Computed values

compound; symmetry; functional; DOS within ~0.2 eV of EF [states/eV per atom]
CdSn4Te5; I4, #79; r²SCAN; 0.104
AlCu5NiRu; Pmm2, #25; r²SCAN; 0.727
AlCo2Pd2Ti2Zn; P-4m2, #115; HSE06; 0.282
Cd4Se5Sn; R-3m, #166; TPSS; 0.112